Computed values

Compound; Functional; Remark; Result
a single Co adatom at a B step (with a triangular microfacet) of Pd(111); transition-state theory on RPBE with PBEsol's prefactor; "the same calculation in r2SCAN+rVV10 missed its lab check on barriers; the adatom is metastable, as it's lower once it enters or rearranges the surface; the slab's magnetism may be an artefact"; "rate per path of hopping on the terrace (25 °C) 1.9e+10 s⁻¹; rate per path of hopping on the terrace (100 °C) 5.2e+10 s⁻¹"
a single Nb adatom at a B step (with a triangular microfacet) of Au(111); transition-state theory on r2SCAN+rVV10; this method missed its lab check on barriers; "rate per path of hopping on the terrace (25 °C) 5.4e+09 s⁻¹; rate per path of hopping on the terrace (100 °C) 1.8e+10 s⁻¹; rate per path of hopping on the terrace (250 °C) 7.4e+10 s⁻¹"
isolated Ag adatom at the A-type step (square microfacet) of Al(111); transition-state theory on RPBE with r2SCAN+rVV10's prefactor; "the same calculation in r2SCAN+rVV10 missed its lab check on barriers; only a scale, as the barrier is under 3 kT"; "rate per path of hopping on the terrace (100 °C) 8.5e+10 s⁻¹; rate per path of hopping on the terrace (250 °C) 1.9e+11 s⁻¹; rate per path of hopping on the terrace (400 °C) 2.9e+11 s⁻¹"